At the PBEsol level, Na6S5O (P31m) (-1.5% biaxial strain in the (0001) plane, other dimensions held) (remark: doubtful) shows an average ε_∞ of 3.765 and an isotropically averaged refractive index n(λ → ∞) of 1.940.
At the MS2 level, aluminum niobate (P-4m2) (at 20 GPa) (remark: doubtful) shows an electron effective mass m* of 0.73 mₑ.
At the PET-OMat-S (machine-learned potential) level, WPd2NiSi2 (P3m1) shows a shear modulus (VRH average) of 23.02 GPa, an aggregate Young's modulus Y (VRH) of 66.25 GPa, a second-order elastic constant C11 of 237.9 GPa, a second-order elastic constant C12 of 212.5 GPa, a second-order elastic constant C13 of 103.8 GPa and a second-order elastic constant C33 of 315.1 GPa.
As measured, Al (Fm-3m) has a bulk modulus of 75 GPa (pure, soft). According to PBE, aluminum (Fm-3m) has an incompressibility of 78 GPa.